Computed values

crystal; symmetry; case; functional; γ_surf [J m-2]
Al1 Cu1 S1 Te1(010) slab; Cc; 15.9 Å slab; DFT (r2SCAN); 0.43